hexagonal La1 Sn1 Zn1 (P6₃/mmc) / r2SCAN / density of states at the Fermi level with spin-orbit coupling: 0.65 per eV per atom
α-dimanganese trioxide (Pbca) / r2SCAN+U / effective mass of electrons: 2.00 mₑ
monoclinic Al3 La2 Si2 (C2/m) / r2SCAN / reflectivity at 450 nm: 58 % / reflectivity at 550 nm: 58 % / reflectivity at 633 nm: 57 % / reflectivity at 650 nm: 57 %
rhombohedral Sc1 Se6 Y3 (R3̄) / r2SCAN+rVV10 shifted to the HSE06 gap / n_o(589 nm): 2.74 / index of refraction for c-polarized light (589 nm): 2.69
Co3Se4O10Cl2 (C2/m) / r2SCAN+U / average Bader charge of Co: 1.42 e / average Bader charge of Se: 2.10 e / average Bader charge of Cl: -0.67 e / average Bader charge of O: -1.13 e
Ca3UNp2N6 (C2/m) / r2SCAN / spontaneous magnetization: 0.51 T / spin polarisation P(E_F): 100 %
tetragonal Na1 Np1 O8 W2 (I4̄) / r2SCAN / effective mass of electrons: 2.20 mₑ
laurionite-type lead iodide hydroxide / GW (G0W0@r2SCAN) / calculated direct gap E_g^dir: 4.43 eV / quasiparticle residue at the top of the valence band: 0.78 / quasiparticle renormalization factor Z at the CBM: 0.81 / calculated band gap with SOC: 3.80 eV / calculated spin-orbit-corrected direct band-gap energy: 3.87 eV